Calculated properties

[DFT-r2SCAN] amorphous In-Ga-Zn oxide (In:Ga:Zn = 2:3:1), O atom (bonded to 1 In and 2 Ga at 1.82 to 2.22 Å), defect-free, quenched sample 8 (remark: such values missed their lab check; a learned potential made the glass): quadrupole coupling C_Q of ¹⁷O = 6.17 MHz, field-gradient asymmetry η = 0.34
[r²SCAN molecular dynamics] initially clean TiN(100) with 1.4 H atoms added per nm², recoil ejection of TiH from the surface, 8.95 eV center-of-mass recoil of TiH along the outward normal, with its Ti atom 1.75 Å below the highest atom and 5 Ti-N bonds to the substrate, cell area 0.71 nm², T = 0 K, one trajectory: rise of the TiH (at 119.8 fs) = 3.52 Å, rise of the TiH (at 157.3 fs) = 4.00 Å
[HSE06 on r²SCAN geometries] amorphous indium gallium zinc oxide with an atomic ratio of In:Ga:Zn = 3:1:2, Zn atom (bonded to 4 O; 3.59 Å from the defect) at an O vacancy with one H 4.4 Å away (charge -1; as H on metal; the missing O was bonded to 3 In; the metals nearest to the vacant site are In at 1.5 Å, In at 2.2 Å, Ga at 2.5 Å, In at 2.7 Å and In at 3.5 Å) (remark: such values missed their lab check; a learned potential made the glass; it may ionize in a larger cell; metals trap two of the electrons, and in HSE06 such forms are almost never as stable as charge +1; includes a lasting rearrangement of the glass): quadrupole coupling C_Q of ⁶⁷Zn = 15.1 MHz
[PBEsol ΔSCF on r²SCAN geometries] cubic scandium oxide [Ia-3], V(O)-Zr(Sc) associate, charge +1, on the Sc site with 6 O at 2.08 to 2.16 Å, atom: Zr with 5 O at 2.06 to 2.15 Å, part of the defect (remark: such values missed their lab check, which had only other elements): core-level Zr 3d binding-energy shift (relative to Zr on Sc's site at charge +1) = -0.87 eV
[DFT-r2SCAN] amorphous indium gallium zinc oxide with an atomic ratio of In:Ga:Zn = 2:1:1, In atom (neighbours O at 2.06, 2.09, 2.14, 2.16 and 2.40 Å; nearest metal Zn at 3.26 Å; 3.02 Å from the defect) at interstitial H (charge +1; as a hydroxyl; nearest metals Zn at 2.6 Å, In at 2.7 Å, In at 3.0 Å, In at 3.0 Å and In at 3.0 Å) (remark: not checked against measurements; a learned potential made the glass; includes a lasting rearrangement of the glass; without the cell's charged background, about 0.2 eV higher per unit of positive charge; with the core hole its sign may differ): initial-state In 1s binding-energy shift (relative to its element's mean in the defect-free film) = 0.12 eV, initial-state In 1s binding-energy shift (relative to the same atom without the defect) = 0.37 eV
[DD-RSH-CAM] Al2SbAs [P-4m2], W(i) defect, alloy with an ordered atomic arrangement: distance from the W atom to its nearest neighbour, Al (charge +2) = 2.71 Å, distance from the W atom to its nearest neighbour, Al (charge +1) = 2.65 Å, distance from the W atom to its nearest neighbour, Al (charge 0) = 2.64 Å
[r²SCAN + T-matrix and Boltzmann transport] wurtzite ZnO [P63mc], Pd on Zn's site, charge +1, 3 unpaired electrons, no free-carrier scattering, 1e20 defects/cm³, 300 K, relaxation-time approximation (remark: this method missed its lab check on dopants that give free carriers; the defect's scattering is probably a little low; leaves out scattering by the defect's spin or reorientation): phonon frequency (below which 50% of the heat is carried) = 2.2 THz, phonon mean free path (below which 50% of the heat is carried) = 79 nm
[one-shot HSE06 on r²SCAN+rVV10 orbitals and geometries] unsupported (001) nanosheet comprising 6 cationic layers of orthorhombic Pca21-ZrO2, polar direction c, 1×2 lateral cell, positive face capped with 2 OH⁻ and negative face with 2 H⁺, 1 Ca atoms on the Zr sublattice and 1 vacant O site per 53 Å² cell, dopants confined to the outermost cation layer of the negative-polarity face (remark: not checked against measurements; includes a lasting rearrangement of the host; sensitive to the arrangement of H; the k-mesh can miss a band edge): ionisation energy (polarization's positive face) = 7.32 eV, ionisation energy (polarization's negative face) = 7.31 eV, electron affinity (polarization's positive face) = 2.22 eV, electron affinity (polarization's negative face) = 2.20 eV, calculated band gap (counting any surface states) = 5.11 eV
[DFT-PBEsol] isolated Ge adatom on Rh(100) (remark: not checked against measurements): adsorption energy from the free atom (negative if bound) = -6.248 eV
[r²SCAN ΔSCF on r²SCAN+rVV10 geometries] (0001)-oriented α-Al2O3 with its surface hydroxylated to 15.3 bridging OH per nm², Co atom (in a molecule with no bond to the surface; bonded to 7 C) of intact adsorbed CoCp(CO)2, adsorbate coverage of 0.73 per nm² (remark: not checked against measurements; less sure for a transition metal in a compound): core-level Co 2p3/2 binding-energy shift (relative to Co bonded to 7 C in gaseous CoCp(CO)2) = -0.70 eV, initial-state part of the Co 2p3/2 shift (relative to Co bonded to 7 C in gaseous CoCp(CO)2) = 0.11 eV, final-state (screening) part of the Co 2p3/2 shift (relative to Co bonded to 7 C in gaseous CoCp(CO)2) = -0.81 eV
[r²SCAN molecular dynamics] initially bare monoclinic ZrO2(-111), then modified (O replaced by 2 Cl: 0.8 per nm²), recoil ejection of Cl from the surface, kick along the outward normal to the Cl atom, which has 2 Cl-Zr bonds to the surface and lies 0.16 Å below the highest atom, 1.33 nm² cell at 0 K (remark: not checked against measurements; it probably comes clear as an ion, and the cost of making it neutral is counted): outward kinetic energy left to the Cl once it has escaped (estimated after a recoil of 6.208 eV) = 0.02 eV
[rev-vdW-DF2] CHCCCO adsorbed on Ir(100) (remark: this method missed its lab check): formation energy (against CH4(g), H2O(g) and H2(g)) = 4.87 eV
[r²SCAN + T-matrix and Boltzmann transport] alpha-gallium oxide [R-3c], Mg(Ga) defect, q = +1, defect density 1×10²⁰ cm⁻³, RTA at 300 K, without phonon-carrier scattering (remark: this method missed its lab check on dopants that give free carriers; the defect's scattering is probably a little low): phonon frequency (below which 50% of the heat is carried) = 2.5 THz, phonon mean free path (below which 50% of the heat is carried) = 65 nm
[r²SCAN ΔSCF on r²SCAN+rVV10 geometries] clean (101) face of TiO2 in the anatase structure, Al atom (bonded to 2 C and Cl, and to O of the surface) of intact adsorbed AlMe2Cl, adsorbate coverage of 0.86 per nm² (remark: its lab check passed, but had no case like this; its calibration, in a metal, may not carry over): core-level Al 2p3/2 binding energy (from the vacuum level of the adsorbate-free surface, calibrated to one measured line) = 78.36 eV
[HSE06-D3(BJ)//r²SCAN+rVV10] amorphous SiO2 with a surface OH concentration of 4.1 per nm², reaction O-H* + O-AlBr2* → (O)2AlBr* + HBr (later ligand exchange; following O-H* + AlBr3 → O-AlBr2* + HBr; the grafted Al is bonded to one O and one OH of the surface), surface supercell of 1.45 nm² (remark: not checked against measurements; one patch of a glass that a learned potential made): reaction energy (to the separated products, at the best site found) = 1.53 eV
[RPBE] a single Sn adatom on Fe(100) (remark: the same calculation in r2SCAN+rVV10 missed its lab check on barriers): hopping diffusion barrier in the easiest direction = 0.663 eV, barrier for exchange with a surface atom = 0.704 eV
[r²SCAN on r²SCAN+rVV10 geometries] fluorinated m-HfO2(-111) slab with 18.3 F atoms per nm² of surface, surface F atom (bonded to Hf, and to In of the adsorbate; 0.1 Å above the adsorbate-free surface's top heavy atom) beside intact adsorbed InMe3, adsorbate coverage of 0.76 per nm² (remark: the surface is metastable, as it has a lower form; partly dissociated, with a bond stretched by over 18%; at best metastable, as a reacted form is lower; a bond of the surface opens): Bader charge of F (ground state) = -0.74 e, Bader charge of F (with the core hole, counting its charge) = 0.00 e
[r²SCAN on r²SCAN+rVV10 geometries] bare NiAl(110), Nb atom (bonded to 5 Cl, and to Ni of the surface) of intact adsorbed NbCl5, coverage 1.08 per nm²: Bader charge of Nb (ground state) = 1.87 e, Bader charge of Nb (with the core hole, counting its charge) = 1.47 e, local spin moment of Nb (ground state) = 0.86 μB, local spin moment of Nb (with the core hole) = 1.84 μB, adsorbate's gain of Bader electrons with the core hole (which overstates the charge transfer) = 1.26
[PBEsol ΔSCF on r²SCAN+rVV10 geometries] (111)-oriented bixbyite In2O3 with a bare surface, surface In atom (bonded to 5 O, and to Cl of the adsorbate; 1.1 Å below the adsorbate-free surface's top heavy atom; one of 3 alike) beside reacted ZrCl4 (split into Cl3Zr (on In and O) and Cl (on In)), adsorbate coverage of 0.56 per nm² (remark: its lab check passed, but had no case like this; its calibration, in a metal, may not carry over; other products may be lower): core-level In 3d5/2 binding energy (from the vacuum level of the adsorbate-free surface, calibrated to one measured line) = 449.72 eV
[B3LYP-D4/C-PCM] first intermediate in the aqueous oxidation of the Ge-Si bond of Ge(SiH3)(OH)2-SiH3 (a cluster model of SiGe) by HO2⁻, 2 further explicit waters, etchant at 1 mol/L, multistep oxidation; at this point: with the bond whole: Ge-Si distance (bond to the leaving group) = 2.692 Å
[DFT-r2SCAN] yttrium (Y) [P6_3/mmc], (11-20) facet, 16.6 Å slab model cleaved across an interlayer gap of 1.84 Å, relaxed with (1×1) periodicity, Y atom nearest the vacuum (remark: a lower, probably false magnetic state was set aside): outward displacement from the bulk site = -0.08 Å, lateral displacement from the bulk site = 0.09 Å, shortest Y-Y distance = 3.491 Å
[DFT-HSE06] cubic Y2O3 [Ia-3], N on O's site next to a vacancy of Y, charge -1, spin 1/2, on the Y site with 6 O at a mean 2.28 Å, about C1 symmetry, nucleus: O with 4 Y at 2.26 to 2.34 Å, 2.89 Å from the atom with the most spin (remark: this charge is never the stable one): isotropic ¹⁷O hyperfine coupling a = -6.78 MHz, axial ¹⁷O hyperfine coupling b (A∥ = a + 2b) = -3.60 MHz, quadrupole coupling eQVzz/h of ¹⁷O = -0.95 MHz, field-gradient asymmetry η = 0.48, net spin on the atom (in its Voronoi cell) = 0.023 electrons, net s spin on the atom (in its PAW sphere) = 0.001 electrons
[DFT-HSE06] alpha-quartz GeO2 [P3121], Al on Ge's site next to F on O's site, charge +1, spin 1/2, about C1 symmetry, nucleus: Ge with 4 O at 1.73 to 1.75 Å, 4.03 Å from the atom with the most spin (remark: HSE06, which gave the structure, may spread the hole too far): quadrupole coupling eQVzz/h of ⁷³Ge = 10.6 MHz, field-gradient asymmetry η = 0.30, net spin on the atom (in its Voronoi cell) = -0.001 electrons, net s spin on the atom (in its PAW sphere) = -0.001 electrons, net p spin on the atom (in its PAW sphere) = -0.001 electrons, net d spin on the atom (in its PAW sphere) = 0.001 electrons
[DLPNO-CCSD(T)/CBS//B3LYP-D4 plus ωB97M-V/SMD solvation] aqueous-phase reaction of HF2⁻ with Si(SiH3)(OH)2-SiH3 (Si cluster model) that breaks the Si-Si bond, associative path, 1 extra explicit water, 1 M etchant (remark: this method missed its lab check; the change with temperature is unreliable; with so few waters the barrier may be far off): log10 of the Eyring rate per bond in s⁻¹ (80 °C, 1 mol/L of etchant) = 3.0
[PBEsol ΔSCF on r²SCAN+rVV10 geometries] amorphous Ta2O5 with a surface OH density of 4.7 nm⁻², surface Ta atom (bonded to 6 O, and to O of the adsorbate; 3.7 Å below the adsorbate-free surface's top heavy atom) beside the adsorbed product of the step O-Hf(C5H5)(NMe2)2* + H2O → O-Hf(C5H5)(NMe2)(OH)* + HNMe2 (earlier: HfCp(NMe2)3 binds at O-H and loses NMe2 as HNMe2), adsorbate coverage of 0.79 per nm² (remark: its lab check passed, but had no case like this; one small patch, and a learned potential made the glass; the surface is metastable, as it has a lower form; the product may have lower forms; less sure for a transition metal in a compound): core-level Ta 4f7/2 binding-energy shift (relative to the substrate's own line) = -0.09 eV
[r²SCAN with half a core hole] a-InGaZnO4 at a low density of 4.75 g/cm³, O atom (neighbours Ga at 1.85 Å (which has 4 O), Ga at 1.86 Å (4 O), Ga at 1.97 Å (4 O)), quenched sample no. 8, free of defects, convolved with a 1 eV broadening function, energies calibrated on the observed peak of ZnO (remark: not checked against measurements; a learned potential made the glass): peak cross-section of the O K-edge absorption (1st of 2 peaks) = 1.29 Mb, peak cross-section of the O K-edge absorption (2nd of 2 peaks) = 0.99 Mb
[HSE06 on r²SCAN geometries] amorphous oxide of In and Ga in the atomic ratio 3:1, O atom (bonded to 4 In; 3.23 Å from the defect) at an O vacancy with one H 3.2 Å away (charge -1; as H on metal; the missing O was bonded to 4 In; the metals nearest to the vacant site are In at 1.8 Å, In at 1.8 Å, In at 2.4 Å, In at 3.8 Å and In at 3.8 Å) (remark: such values missed their lab check; a learned potential made the glass; metals trap two of the electrons, and in HSE06 such forms are almost never as stable as charge +1; the sign means little, as η is near 1): quadrupole coupling C_Q of ¹⁷O = -2.35 MHz
[PBEsol on HSE06 geometries] wurtzite AlN [P63mc], Ge on Al's site next to a vacancy of Al, charge 0, spin 1, about C1 symmetry, nucleus: Al with 4 N at 1.87 to 1.89 Å, 1.87 Å from the atom with the most spin, the lower in isotropic coupling's size of 2 such (remark: the isotropic part lacks core polarization): isotropic ²⁷Al hyperfine coupling a = -11.0 MHz, axial ²⁷Al hyperfine coupling b (A∥ = a + 2b) = 0.51 MHz
[DFT-r2SCAN] Ar-doped Σ3(110) twist grain boundary in bcc molybdenum, areal solute density 1/0.84 nm⁻² (remark: this method missed its lab check): segregation energy from a substitutional site in bulk Mo (negative if bound) (most stable site) = -0.66 eV
[harmonic transition-state theory on optB88-vdW//rev-vdW-DF2] Mo(PF3)6* → Mo(PF3)5* + PF3* step on Si-terminated tetragonal-phase MoSi2(112) at a CH3 pre-coverage of 3.6 nm⁻², A = 1.65 nm² (remark: the same calculation in rev-vdW-DF2 missed its lab check on clean surfaces' barriers; the barrier may be too high, as the path starts above the reactants' lowest state; only an estimate, as no saddle converged; may be too fast, as any rise to the separated fragments isn't counted): log10 of the forward rate constant in s⁻¹ (200 °C) = -4.5, log10 of the forward rate constant in s⁻¹ (300 °C) = -1.3, log10 of the forward rate constant in s⁻¹ (400 °C) = 0.9, log10 of the reaction probability per collision from the gas (300 °C, if the layer doesn't block it) = -12.1
[ωB97M-V/C-PCM//B3LYP-D4] water-induced Ge–Si bond scission in aqueous Ge(SiH3)(OH)2-SiH3 (a molecular model of SiGe), no explicit water beyond the model, etchant concentration 1 mol·L⁻¹, direct mechanism, no adduct formed (remark: this method missed its lab check): Gibbs energy of the reactant complex relative to the separated reactants (25 °C) = 9.6 kJ/mol, Gibbs energy of the transition state relative to the separated reactants (Ge-O forms, Ge-Si breaks and H transfer, 25 °C) = 183.7 kJ/mol, Gibbs energy of the product complex relative to the separated reactants (25 °C) = -17.0 kJ/mol
[r²SCAN+rVV10 with PBEsol's Born charges and ε∞] anatase-based superlattice with TiO2 and HfO2 layers parallel to the (001) plane, 5 and 1 cation planes in turn, stress-free, space group C2, the ideal anatase cell's axes a ≤ b, single domain at 0 K and fixed strain (remark: this method missed its lab check; functionals disagree on whether it's polar): permittivity between fields of ±1 MV/cm (normal to the layers) = 23.2, polarization induced by 1 MV/cm (normal to the layers) = 1.97 μC/cm², energy density stored at 1 MV/cm (normal to the layers) = 0.97 J/cm³